| formula | space group | case | functional | remark | result |
|---|---|---|---|---|---|
| Sc₃Pd₁₂Sb | P4/mmm, tetragonal | V_Pd⁰ center (site 5 of 5), 32-atom simulation cell, with respect to the elemental phases | GGA-PBEsol | - | defect formation energy 1.5 eV |
| Sb₄S₃Te₃ | P2/m, monoclinic | two-dimensional crystal, 2-layer-thick film | LDA | - | E_vac − E_VBM 5.1 eV |
| Sr2Pd2Ag | P4/mbm | (100) surface, 14.8 Å film | SevenNet-l3i5 (machine-learned potential) | - | surface energy γ 0.5 J m⁻² |
| Au₆Ag₅Cu | Immm, orthorhombic | (001) surface, 18.2 Å thick | LDA | - | near-Fermi-level density of states (DOS, window half-width ≈ 0.2 eV) 0.300 states/eV per atom |
| KAl₂NbO₆ | C2/c, monoclinic | - | GGA-PBEsol | without LO-TO splitting | top zone-centre optical mode 921 cm-1 |
| WMnFeAl | F-43m, cubic | V_Al⁰ center, periodic cell with 32 atoms | GGA-PBEsol | - | near-Fermi-level density of states (DOS, window half-width ≈ 0.4 eV) 0.860 states/eV per atom; spin polarisation near the Fermi level -8.22 %; total magnetic moment per cell 1.026 μB; largest atomic spin magnetic moment 0.111 μB |
| Cd₃Se₂Te | Fdd2, orthorhombic | As_Se center (site 2 of 3), substituted fraction x = 1/8 | HSE | - | calculated width of the largest electronic gap close to E_F 1.099 eV; calculated HOMO-LUMO gap 0.000 eV |
| SrAg₃Ga | I4mm, tetragonal | (100) surface, 9.4 Å thick | MS-B86bl | - | work function 3.4 eV |
| WPt₃Cu₂ | P4/mmm, tetragonal | (110) surface, 7.8 Å thick | LDA | - | work function 5.2 eV |
| MgPd₃P | P2₁/m, monoclinic | - | GGA-PBEsol | - | bulk modulus 128 GPa |
| La2TiZnBi2O2 | P-4m2 | - | HSEsol | - | calculated E_gap 0.0 eV |
| MgHgI₂ | R-3m, rhombohedral | - | sX-LDA | - | calculated direct band gap 3.022 eV |